Calculated properties

Calculations on a neutral missing Cu atom in CuGa$_{2}$Te$_{4}$ (I$\bar{4}$2m) (supercell of 35 atoms) with r2SCAN meta-GGA yield an average outward displacement of the defect's nearest neighbors of -0.443 Å and a maximum change in position of a host atom of 0.727 Å. Calculations on a neutral missing N atom (next to 6 Sc) in YSc$_{4}$InN$_{6}$ (P$\bar{3}$m1) (supercell of 36 atoms) with r2SCAN meta-GGA yield an average outward displacement of the defect's nearest neighbors of 0.112 Å and a maximum change in position of a host atom of 0.113 Å.